Simulation summary

optB88-vdW on rev-vdW-DF2 geometries gives an ordered monolayer of the carboxylic acid C3H6O2 (R-COOH → RCOO* + H*, R = ethyl, H* on a surface anion) on bare rutile SnO2(110) (3.11 molecules per nm², 2 per cell) (remark: this kind of calculation missed its lab check; sensitive to the slab's thickness; such changes were mostly too negative) a coating-induced work function change Δφ from the vacuum level shift under flat-band conditions of -1.95 eV. r²SCAN+rVV10 on rev-vdW-DF2 geometries predicts that an ordered monolayer of the sulfonic acid C6H6O3S (R-SO3H → RSO3* + ½ H2, R = phenyl) on clean Pt(111) single-crystal surface (molecular coverage 4.28 nm⁻², 2 per periodic cell) (remark: this kind of calculation missed its lab check; such changes were mostly too negative; includes a rearrangement of the surface) has a coating-induced work function change of -2.83 eV. rev-vdW-DF2 gives an ordered monolayer of the carboxylic acid C12H22O2 (R-COOH → RCOO* + H*, R = undec-10-enyl, H* on a surface anion) on bare AlN(10-10) (2.59 molecules per nm², 2 per cell) (remark: this kind of calculation missed its lab check; such changes were mostly too negative) a coating-induced work function change Δφ from the vacuum level shift under flat-band conditions of -1.19 eV. rev-vdW-DF2 predicts that an ordered monolayer of the thiol C11H25NS (R-SH → RS* + ½ H2, R = 11-aminoundecyl) on clean Rh(111) single-crystal surface (molecular coverage 5.36 nm⁻², 1 per periodic cell) (remark: this kind of calculation missed its lab check; such changes were mostly too negative) has a coating-induced work function change of -2.23 eV. r²SCAN+rVV10 on rev-vdW-DF2 geometries gives an ordered monolayer of the phosphonic acid C4H11O3P (R-PO(OH)2 → RPO3H* + ½ H2, R = butyl) on bare tetragonal W2N(001), of the β-Mo2N type (3.64 molecules per nm², 2 per cell) (remark: this kind of calculation missed its lab check; such changes were mostly too negative) a coating-induced work function change of -1.96 eV. r²SCAN+rVV10 on rev-vdW-DF2 geometries predicts that an ordered monolayer of the carboxylic acid C11H5F17O2 (R-COOH → RCOO* + H*, R = 1H,1H,2H,2H-perfluorodecyl, H* on a surface anion) on bare rutile TiO2(110) (3.49 molecules per nm², 2 per cell) (remark: this kind of calculation missed its lab check; sensitive to the slab's thickness; such changes were mostly too negative; protons moved, so the layer isn't quite the equation's product) has a coating-induced work function change Δφ from the vacuum level shift under flat-band conditions of 0.17 eV. rev-vdW-DF2 gives an ordered monolayer of the amine C6H7N (R-NH2 → RNH2*, R = phenyl) on bare tetragonal SrTiO3(001), SrO-ended (molecular coverage 3.3 nm⁻², 1 per periodic cell) (remark: this kind of calculation missed its lab check; such changes were mostly too negative) a coating-induced work function change Δφ from the vacuum level shift under flat-band conditions of 0.27 eV. rev-vdW-DF2 gives an ordered monolayer of the carboxylic acid C7H5F9O2 (R-COOH → RCOO* + ½ H2, R = 1H,1H,2H,2H-perfluorohexyl) on clean Ir(111) single-crystal surface (molecular coverage 2.62 nm⁻², 1 per periodic cell) (remark: this kind of calculation missed its lab check; such changes were mostly too negative) a coating-induced work function change of -1.22 eV. rev-vdW-DF2 gives an ordered monolayer of the carboxylic acid C3H6O2 (R-COOH → RCOO* + ½ H2, R = ethyl) on clean Al(111) single-crystal surface (molecular coverage 3.63 nm⁻², 1 per periodic cell) (remark: this kind of calculation missed its lab check; such changes were mostly too negative; a thicker slab binds a little more weakly) a coating-induced work function change of -1.61 eV. rev-vdW-DF2 gives an ordered monolayer of the sulfonic acid C12H26O3S (R-SO3H → RSO3* + ½ H2, R = dodecyl) on pristine RuAl(110) (molecular coverage 3.19 nm⁻², 2 per periodic cell) (remark: this kind of calculation missed its lab check; r2SCAN+rVV10's magnetism here may be an artefact; such changes were mostly too negative) a coating-induced work function change of -0.87 eV. BEEF-vdW on rev-vdW-DF2 geometries predicts that an ordered monolayer of the phosphonic acid C12H24F3O3P (R-PO(OH)2 → RPO3H* + H*, R = 12,12,12-trifluorododecyl, H* on a surface anion) on bare monoclinic ZrO2(-111) (4.51 molecules per nm², 2 per cell) (remark: this kind of calculation missed its lab check; such changes were mostly too negative; a proton has passed between the heads, so the equation gives their average form) has a coating-induced work function change Δφ from the vacuum level shift under flat-band conditions of 0.92 eV. optB88-vdW on rev-vdW-DF2 geometries predicts that an ordered monolayer of the aminosilane C14H16F17NSi (O-H* + R-SiMe2(NMe2) → O-SiMe2R* + HNMe2, R = 1H,1H,2H,2H-perfluorodecyl) on Si(111), with one OH on each top Si atom (molecular coverage 2.61 nm⁻², 1 per periodic cell) (remark: this kind of calculation missed its lab check; such changes were mostly too negative) has a coating-induced work function change Δφ from the vacuum level shift under flat-band conditions of 0.85 eV. r²SCAN+rVV10 on rev-vdW-DF2 geometries gives an ordered monolayer of the phosphonic acid C2H7O3P (R-PO(OH)2 → RPO3H* + ½ H2, R = ethyl) on clean Cu(111) single-crystal surface (molecular coverage 5.21 nm⁻², 2 per periodic cell) (remark: this kind of calculation missed its lab check; such changes were mostly too negative) a coating-induced work function change of -1.16 eV. r²SCAN+rVV10 on rev-vdW-DF2 geometries gives an ordered monolayer of the aminosilane C8H21NSi (O-H* + R-SiMe2(NMe2) → O-SiMe2R* + HNMe2, R = butyl) on hydroxylated monoclinic-phase HfO₂ (1̄11) bearing 2.3/nm² terminal OH and 2.3/nm² bridging OH (molecular coverage 2.29 nm⁻², 1 per periodic cell) (remark: this kind of calculation missed its lab check; such changes were mostly too negative) a coating-induced work function change Δφ from the vacuum level shift under flat-band conditions of -0.28 eV. r²SCAN+rVV10 on rev-vdW-DF2 geometries predicts that an ordered monolayer of the carboxylic acid C7H6O2 (R-COOH → RCOO* + H*, R = phenyl, H* on a surface anion) on pristine GaN(101̄0) (molecular coverage 2.43 nm⁻², 2 per periodic cell) (remark: this kind of calculation missed its lab check; such changes were mostly too negative) has a coating-induced work function change Δφ from the vacuum level shift under flat-band conditions of -1.31 eV. optB88-vdW on rev-vdW-DF2 geometries gives an ordered monolayer of the amine C18H39N (R-NH2 → RNH2*, R = octadecyl) on pristine NiAl(110) (molecular coverage 3.46 nm⁻², 2 per periodic cell) (remark: this kind of calculation missed its lab check; such changes were mostly too negative; noisy by about 0.05 eV) a coating-induced work function change of -2.43 eV. rev-vdW-DF2 predicts that an ordered monolayer of the alkyne C10H18 (R-C≡CH → RCC* + ½ H2, R = octyl) on clean Ni(111) single-crystal surface (molecular coverage 5.5 nm⁻², 2 per periodic cell) (remark: this kind of calculation missed its lab check; such changes were mostly too negative) has a coating-induced work function change of -1.53 eV. rev-vdW-DF2 predicts that an ordered monolayer of the carboxylic acid C7H6O2 (R-COOH → RCOO* + H*, R = phenyl, H* on a surface anion) on bare MgO(100) (4.55 molecules per nm², 2 per cell) (remark: this kind of calculation missed its lab check; such changes were mostly too negative) has a coating-induced work function change Δφ from the vacuum level shift under flat-band conditions of 0.38 eV. r²SCAN+rVV10 on rev-vdW-DF2 geometries gives an ordered monolayer of the phosphonic acid C2H7O3P (R-PO(OH)2 → RPO3H* + ½ H2, R = ethyl) on clean Ag(111) single-crystal surface (molecular coverage 3.47 nm⁻², 1 per periodic cell) (remark: this kind of calculation missed its lab check; such changes were mostly too negative) a coating-induced work function change of -0.49 eV. rev-vdW-DF2 gives an ordered monolayer of the phosphonic acid C10H6F17O3P (R-PO(OH)2 → RPO3H* + ½ H2, R = 1H,1H,2H,2H-perfluorodecyl) on bare θ-TaN(0001), Ta termination (molecular coverage 3.36 nm⁻², 1 per periodic cell) (remark: this kind of calculation missed its lab check; such changes were mostly too negative; a packing that reacted further is lower, so the layer may not last) a coating-induced work function change of -2.51 eV. optB88-vdW on rev-vdW-DF2 geometries predicts that an ordered monolayer of the carboxylic acid C13H26O2 (R-COOH → RCOO* + H*, R = dodecyl, H* on a surface anion) on bare La₂O₃(0001) in its hexagonal polymorph (molecular coverage 2.99 nm⁻², 2 per periodic cell) (remark: this kind of calculation missed its lab check; such changes were mostly too negative; includes a rearrangement of the surface) has a coating-induced work function change Δφ from the vacuum level shift under flat-band conditions of -0.92 eV.